Relaxed structures from a DFT study of In on B's site at the B core of the 30° Shockley partial in BP (F-43m)

They can include metastable forms and reference structures, such as a clean host or a free molecule. Learned potentials proposed many of the starting structures, and made any amorphous part.

The defect in the perfect supercell (B287InP288, charge -2), relaxed in r2SCAN:
576
Lattice="16.6672 -15.714 0 16.6672 15.714 0 0 0 12.8304" pbc="T T T"
P 16.668 -13.747 0.001
B 18.518 -13.097 0.001
P 12.963 -11.124 0.001
P 18.514 -11.133 0.001
B 14.815 -10.473 0
B 20.364 -10.483 0.001
P 9.259 -8.509 0
P 14.812 -8.51 0
P 20.358 -8.519 0.003
B 11.111 -7.856 0
B 16.663 -7.858 0
B 22.207 -7.867 0.005
P 11.11 -5.892 0
P 16.659 -5.894 0
P 22.162 -5.893 0.033
B 7.41 -5.237 0
B 12.961 -5.239 0
B 18.507 -5.239 0.002
B 23.99 -5.243 0.04
P 7.409 -3.274 0
P 12.962 -3.276 0
P 18.514 -3.275 0
P 24.064 -3.267 0
P 29.637 -3.268 0.007
B 3.707 -2.62 0
B 9.26 -2.62 0
B 14.814 -2.623 0
B 20.365 -2.618 0.001
B 25.901 -2.536 0.041
P 3.704 -0.656 0
P 9.26 -0.657 0
P 14.816 -0.66 0
P 20.368 -0.654 0.001
P 25.905 -0.596 0.035
P 31.489 -0.647 0.001
B 0.005 0.002 0.002
B 5.556 -0.004 0.001
B 11.112 -0.004 0
B 16.667 -0.003 0
B 22.219 0.004 0.001
B 27.781 0.018 0.005
P 5.553 1.959 0
P 11.113 1.959 0
P 16.669 1.96 0
P 22.221 1.969 0.001
P 27.78 1.978 0.003
B 7.407 2.611 0.001
B 12.967 2.609 -0.001
B 18.52 2.618 0
B 24.071 2.63 0.003
B 29.633 2.628 0.001
P 7.402 4.572 0.001
P 12.97 4.57 0.003
P 18.522 4.582 0
P 24.073 4.591 0.001
B 9.258 5.228 0.002
B 14.82 5.23 0.001
B 20.372 5.239 0
B 25.926 5.242 0
P 9.255 7.192 0.006
P 14.825 7.195 0.002
P 20.375 7.203 0
B 11.142 7.782 0.047
B 16.675 7.854 0.001
B 22.225 7.859 0
P 16.681 9.819 0.003
P 22.227 9.823 0
B 13.045 10.47 0.048
B 18.529 10.475 0
P 18.523 12.44 0
B 14.822 13.098 0.002
P 11.284 9.699 0.281
B 15.741 -13.094 1.605
P 15.738 -11.131 1.605
P 21.294 -11.135 1.605
B 12.036 -10.472 1.605
B 17.589 -10.478 1.605
P 12.036 -8.509 1.604
P 17.585 -8.515 1.605
P 23.142 -8.517 1.606
B 8.334 -7.855 1.604
B 13.887 -7.857 1.604
B 19.434 -7.86 1.607
P 8.335 -5.891 1.603
P 13.885 -5.893 1.604
P 19.417 -5.895 1.615
P 24.995 -5.9 1.607
B 10.185 -5.238 1.603
B 15.735 -5.24 1.604
B 21.254 -5.239 1.624
P 4.633 -3.274 1.604
P 10.186 -3.275 1.603
P 15.738 -3.277 1.603
P 21.286 -3.273 1.608
P 26.857 -3.267 1.607
B 6.484 -2.62 1.604
B 12.037 -2.621 1.603
B 17.589 -2.621 1.604
B 23.142 -2.615 1.606
B 28.709 -2.613 1.608
P 0.931 -0.653 1.605
P 6.483 -0.657 1.604
P 12.038 -0.658 1.603
P 17.592 -0.657 1.604
P 23.143 -0.645 1.608
P 28.706 -0.648 1.606
B 2.781 0 1.605
B 8.334 -0.005 1.604
B 13.89 -0.007 1.603
B 19.443 0 1.604
B 24.986 0.041 1.624
B 30.559 0.004 1.605
P 2.778 1.963 1.605
P 8.334 1.958 1.605
P 13.893 1.955 1.604
P 19.445 1.964 1.604
P 24.992 1.991 1.616
P 30.557 1.968 1.605
B 4.629 2.616 1.605
B 10.186 2.61 1.605
B 15.744 2.613 1.604
B 21.296 2.622 1.604
B 26.851 2.63 1.607
P 10.188 4.571 1.608
P 15.746 4.577 1.604
P 21.298 4.585 1.604
P 26.852 4.591 1.606
B 6.479 5.232 1.605
B 12.053 5.196 1.624
B 17.597 5.235 1.604
B 23.148 5.243 1.605
P 12.059 7.142 1.632
P 17.6 7.199 1.605
P 23.15 7.206 1.604
B 8.329 7.849 1.608
B 13.905 7.845 1.611
B 19.451 7.856 1.604
P 13.954 9.82 1.633
P 19.454 9.821 1.605
B 15.785 10.474 1.625
B 21.303 10.477 1.604
P 15.753 12.441 1.608
B 17.601 13.097 1.605
B 26.859 -5.244 1.678
P 16.667 -13.749 3.208
B 18.519 -13.096 3.208
P 12.961 -11.129 3.208
P 18.516 -11.132 3.208
B 14.812 -10.476 3.208
B 20.368 -10.479 3.208
P 9.259 -8.508 3.208
P 14.81 -8.512 3.208
P 20.365 -8.514 3.208
B 11.11 -7.855 3.208
B 16.661 -7.859 3.209
B 22.217 -7.86 3.209
P 11.109 -5.892 3.207
P 16.654 -5.895 3.211
P 22.211 -5.895 3.209
B 7.411 -5.237 3.207
B 12.959 -5.239 3.207
B 18.5 -5.24 3.214
B 24.068 -5.24 3.208
P 7.409 -3.274 3.208
P 12.961 -3.276 3.207
P 18.512 -3.275 3.209
P 24.073 -3.273 3.207
P 29.636 -3.273 3.21
B 3.709 -2.618 3.208
B 9.261 -2.621 3.208
B 14.813 -2.623 3.206
B 20.364 -2.617 3.21
B 25.925 -2.613 3.208
P 3.707 -0.655 3.208
P 9.26 -0.658 3.208
P 14.816 -0.662 3.206
P 20.367 -0.653 3.209
P 31.485 -0.653 3.208
P 25.923 -0.644 3.21
B 0.002 0.001 3.208
B 5.558 -0.001 3.208
B 11.112 -0.006 3.208
B 16.667 -0.004 3.207
B 22.217 0.004 3.21
B 27.778 0.005 3.209
P 5.556 1.962 3.208
P 11.114 1.956 3.209
P 16.67 1.959 3.207
P 22.22 1.97 3.209
P 27.777 1.97 3.209
B 7.408 2.615 3.208
B 12.971 2.599 3.213
B 18.52 2.617 3.207
B 24.068 2.636 3.214
B 29.63 2.622 3.208
P 7.407 4.579 3.208
P 12.975 4.555 3.218
P 18.523 4.581 3.207
P 24.071 4.595 3.212
B 9.261 5.23 3.209
B 14.823 5.227 3.211
B 20.373 5.239 3.207
B 25.925 5.244 3.209
P 9.26 7.195 3.21
P 14.829 7.193 3.212
P 20.376 7.202 3.207
B 11.116 7.844 3.213
B 16.68 7.853 3.211
B 22.226 7.861 3.207
P 11.113 9.82 3.248
P 16.697 9.819 3.218
P 22.229 9.823 3.207
B 12.975 10.475 3.213
B 18.54 10.475 3.214
P 18.527 12.441 3.209
B 14.821 13.096 3.209
B 15.741 -13.095 4.811
P 15.739 -11.131 4.811
P 21.295 -11.133 4.811
B 12.035 -10.474 4.811
B 17.59 -10.477 4.811
P 12.035 -8.511 4.811
P 17.588 -8.514 4.811
P 23.145 -8.514 4.811
B 8.334 -7.854 4.812
B 13.885 -7.857 4.811
B 19.439 -7.859 4.811
P 8.335 -5.891 4.812
P 13.881 -5.894 4.811
P 19.435 -5.894 4.811
P 24.998 -5.895 4.811
B 10.185 -5.238 4.811
B 15.729 -5.24 4.811
B 21.288 -5.239 4.811
B 26.854 -5.24 4.811
P 4.635 -3.273 4.812
P 10.186 -3.275 4.811
P 15.737 -3.277 4.811
P 21.293 -3.273 4.811
P 26.853 -3.272 4.811
B 6.485 -2.619 4.812
B 12.037 -2.623 4.811
B 17.587 -2.62 4.811
B 23.146 -2.618 4.811
B 28.707 -2.617 4.811
P 0.929 -0.654 4.811
P 6.484 -0.656 4.812
P 12.039 -0.66 4.811
P 17.59 -0.656 4.811
P 23.146 -0.652 4.811
P 28.704 -0.652 4.811
B 2.78 0 4.811
B 8.335 -0.003 4.811
B 13.893 -0.013 4.811
B 19.441 0.001 4.811
B 24.997 0.007 4.811
B 30.558 0.001 4.811
P 13.897 1.945 4.811
P 2.778 1.963 4.811
P 8.335 1.96 4.811
P 19.444 1.965 4.811
P 24.997 1.974 4.812
P 30.556 1.966 4.811
B 4.63 2.617 4.811
B 10.187 2.612 4.811
B 15.745 2.61 4.811
B 21.294 2.623 4.811
B 26.851 2.624 4.811
P 10.188 4.575 4.811
P 15.75 4.574 4.811
P 21.297 4.587 4.812
P 26.851 4.588 4.812
B 6.481 5.235 4.811
B 12.044 5.222 4.811
B 17.6 5.233 4.811
B 23.146 5.249 4.812
P 12.044 7.189 4.811
P 17.604 7.197 4.811
P 23.149 7.209 4.812
B 8.332 7.853 4.811
B 13.897 7.851 4.811
B 19.454 7.856 4.812
P 13.904 9.818 4.811
P 19.465 9.821 4.812
B 15.758 10.475 4.811
B 21.31 10.477 4.812
P 15.749 12.44 4.811
B 17.599 13.095 4.812
P 16.667 -13.749 6.415
B 18.519 -13.096 6.415
P 12.961 -11.129 6.415
P 18.516 -11.132 6.415
B 14.812 -10.476 6.415
B 20.368 -10.479 6.415
P 9.259 -8.508 6.415
P 14.81 -8.512 6.415
P 20.365 -8.514 6.414
B 11.11 -7.855 6.415
B 16.661 -7.859 6.414
B 22.217 -7.86 6.414
P 11.109 -5.892 6.415
P 16.654 -5.895 6.411
P 22.211 -5.895 6.413
B 7.411 -5.237 6.416
B 12.959 -5.239 6.415
B 18.5 -5.239 6.409
B 24.068 -5.24 6.415
P 7.41 -3.274 6.416
P 12.962 -3.276 6.415
P 18.512 -3.275 6.413
P 24.073 -3.273 6.416
P 29.637 -3.273 6.412
B 3.709 -2.618 6.415
B 9.261 -2.621 6.415
B 14.813 -2.623 6.416
B 20.364 -2.617 6.412
B 25.925 -2.613 6.415
P 3.707 -0.654 6.415
P 9.26 -0.658 6.415
P 14.816 -0.662 6.416
P 20.366 -0.653 6.413
P 31.485 -0.653 6.415
P 25.923 -0.644 6.413
B 0.002 0.001 6.415
B 5.558 -0.001 6.415
B 11.113 -0.006 6.415
B 16.667 -0.004 6.416
B 22.217 0.004 6.413
B 27.778 0.005 6.414
P 5.556 1.962 6.415
P 11.114 1.956 6.414
P 16.67 1.959 6.416
P 22.22 1.97 6.414
P 27.777 1.97 6.414
B 7.408 2.615 6.415
B 12.971 2.598 6.409
B 18.52 2.617 6.416
B 24.069 2.636 6.409
B 29.63 2.622 6.415
P 7.407 4.579 6.415
P 12.976 4.555 6.405
P 18.523 4.581 6.416
P 24.071 4.595 6.412
B 9.261 5.23 6.414
B 14.823 5.227 6.412
B 20.373 5.239 6.416
B 25.925 5.244 6.414
P 9.26 7.195 6.413
P 14.828 7.192 6.411
P 20.376 7.202 6.416
B 11.116 7.844 6.409
B 16.679 7.853 6.412
B 22.226 7.861 6.416
P 11.113 9.82 6.374
P 16.697 9.819 6.405
P 22.229 9.823 6.417
B 12.976 10.475 6.409
B 18.539 10.476 6.41
P 18.527 12.441 6.414
B 14.821 13.096 6.414
B 26.859 -5.244 7.945
B 15.741 -13.094 8.018
P 15.739 -11.131 8.018
P 21.294 -11.134 8.018
B 12.037 -10.472 8.018
B 17.589 -10.478 8.018
P 12.036 -8.509 8.019
P 17.586 -8.514 8.017
P 23.142 -8.517 8.017
B 8.334 -7.855 8.019
B 13.887 -7.856 8.018
B 19.434 -7.86 8.015
P 8.335 -5.891 8.02
P 13.885 -5.893 8.019
P 19.417 -5.895 8.007
P 24.995 -5.9 8.016
B 10.185 -5.238 8.02
B 15.735 -5.24 8.018
B 21.253 -5.239 7.998
P 4.633 -3.274 8.019
P 10.186 -3.275 8.019
P 15.738 -3.277 8.019
P 21.285 -3.273 8.015
P 26.857 -3.267 8.016
B 6.484 -2.62 8.019
B 12.037 -2.621 8.019
B 17.589 -2.621 8.018
B 23.141 -2.615 8.016
B 28.709 -2.613 8.015
P 0.931 -0.653 8.018
P 6.483 -0.657 8.019
P 12.038 -0.658 8.019
P 17.592 -0.657 8.019
P 23.143 -0.646 8.015
P 28.706 -0.647 8.017
B 2.781 0 8.018
B 8.334 -0.005 8.018
B 13.891 -0.007 8.019
B 19.443 0 8.018
B 24.986 0.04 7.999
B 30.559 0.004 8.018
P 2.778 1.963 8.018
P 8.334 1.958 8.018
P 13.893 1.955 8.018
P 19.445 1.964 8.019
P 24.992 1.99 8.008
P 30.557 1.968 8.018
B 4.629 2.616 8.018
B 10.186 2.61 8.018
B 15.744 2.613 8.019
B 21.296 2.621 8.019
B 26.851 2.629 8.016
P 10.188 4.571 8.015
P 15.746 4.577 8.018
P 21.298 4.585 8.019
P 26.852 4.591 8.018
B 6.479 5.232 8.018
B 12.053 5.196 7.998
B 17.597 5.235 8.019
B 23.148 5.243 8.019
P 12.06 7.141 7.99
P 17.6 7.199 8.019
P 23.15 7.206 8.02
B 8.329 7.849 8.015
B 13.904 7.845 8.012
B 19.451 7.857 8.019
P 13.953 9.82 7.991
P 19.454 9.821 8.019
B 15.784 10.474 7.999
B 21.303 10.477 8.02
P 15.752 12.441 8.015
B 17.601 13.097 8.018
P 11.284 9.697 9.342
P 16.668 -13.747 9.622
B 18.518 -13.097 9.622
P 12.963 -11.124 9.622
P 18.514 -11.133 9.621
B 14.815 -10.473 9.622
B 20.364 -10.483 9.621
P 9.259 -8.509 9.623
P 14.812 -8.511 9.622
P 20.358 -8.518 9.62
B 11.111 -7.855 9.623
B 16.663 -7.858 9.622
B 22.207 -7.867 9.618
P 11.11 -5.892 9.623
P 16.659 -5.894 9.622
P 22.16 -5.893 9.589
B 7.41 -5.237 9.623
B 12.961 -5.239 9.623
B 18.507 -5.239 9.62
B 23.988 -5.243 9.582
P 7.409 -3.274 9.623
P 12.962 -3.276 9.623
P 18.514 -3.275 9.622
P 24.064 -3.267 9.623
P 29.637 -3.268 9.616
B 3.707 -2.62 9.623
B 9.26 -2.62 9.623
B 14.814 -2.623 9.623
B 20.365 -2.618 9.621
B 25.901 -2.538 9.583
P 3.704 -0.656 9.623
P 9.26 -0.657 9.623
P 14.816 -0.66 9.623
P 20.368 -0.654 9.622
P 25.906 -0.597 9.589
P 31.489 -0.647 9.622
B 0.005 0.002 9.621
B 5.556 -0.004 9.622
B 11.112 -0.004 9.623
B 16.667 -0.003 9.623
B 22.219 0.004 9.622
B 27.781 0.018 9.618
P 5.553 1.959 9.623
P 11.113 1.959 9.623
P 16.669 1.96 9.623
P 22.221 1.969 9.622
P 27.78 1.978 9.62
B 7.407 2.611 9.621
B 12.967 2.609 9.623
B 18.52 2.617 9.623
B 24.071 2.63 9.621
B 29.634 2.628 9.622
P 7.402 4.572 9.622
P 12.97 4.57 9.62
P 18.522 4.582 9.623
P 24.073 4.591 9.623
B 9.258 5.228 9.62
B 14.82 5.23 9.622
B 20.372 5.239 9.623
B 25.926 5.242 9.623
P 9.255 7.192 9.616
P 14.825 7.195 9.621
P 20.375 7.203 9.623
B 11.143 7.78 9.575
B 16.675 7.854 9.622
B 22.225 7.859 9.623
P 16.681 9.819 9.62
P 22.227 9.823 9.623
B 13.043 10.47 9.576
B 18.529 10.475 9.623
P 18.523 12.44 9.623
B 14.822 13.098 9.621
B 15.75 -13.082 11.226
P 21.279 -11.154 11.226
P 15.744 -11.123 11.227
B 12.037 -10.472 11.227
B 17.593 -10.474 11.226
P 23.108 -8.57 11.226
P 12.036 -8.51 11.227
P 17.589 -8.511 11.226
B 8.334 -7.855 11.227
B 13.887 -7.857 11.226
B 19.439 -7.859 11.226
P 24.66 -6.015 11.226
P 8.335 -5.892 11.227
P 13.886 -5.893 11.226
P 19.43 -5.894 11.226
B 10.185 -5.238 11.227
B 15.735 -5.24 11.226
B 21.277 -5.238 11.226
In 26.847 -5.232 11.226
P 4.632 -3.274 11.227
P 10.186 -3.275 11.227
P 15.739 -3.276 11.226
P 21.288 -3.272 11.226
P 26.853 -2.911 11.228
B 6.483 -2.62 11.227
B 12.037 -2.621 11.226
B 17.589 -2.621 11.226
B 23.139 -2.613 11.227
B 28.754 -2.538 11.227
P 0.926 -0.657 11.227
P 6.482 -0.656 11.227
P 12.038 -0.658 11.226
P 17.592 -0.657 11.226
P 23.144 -0.647 11.227
P 28.745 -0.597 11.227
B 2.776 -0.005 11.227
B 8.334 -0.003 11.226
B 13.89 -0.006 11.226
B 19.443 0 11.227
B 24.993 0.019 11.227
B 30.583 0.039 11.227
P 2.772 1.956 11.227
P 8.334 1.96 11.226
P 13.892 1.956 11.226
P 19.445 1.964 11.227
P 24.996 1.979 11.227
P 30.57 1.988 11.227
B 4.62 2.603 11.227
B 10.186 2.614 11.226
B 15.743 2.614 11.226
B 21.296 2.621 11.227
B 26.852 2.626 11.227
P 10.187 4.578 11.226
P 15.745 4.578 11.227
P 21.297 4.585 11.227
P 26.852 4.589 11.227
B 6.453 5.198 11.226
B 12.043 5.226 11.226
B 17.596 5.236 11.227
B 23.148 5.243 11.227
P 12.049 7.19 11.226
P 17.599 7.2 11.227
P 23.15 7.206 11.227
B 8.273 7.782 11.226
B 13.9 7.848 11.227
B 19.45 7.857 11.227
P 13.904 9.813 11.227
P 19.453 9.821 11.227
B 15.752 10.473 11.227
B 21.302 10.477 11.227
P 15.744 12.439 11.227
B 17.596 13.093 11.227
